We ran DFT (r2SCAN) on τ-Al<sub>3</sub>B<sub>6</sub>Co<sub>20</sub> and found that its strain at the best simple match to GaAs(001) that keeps its symmetry is 9.0 %.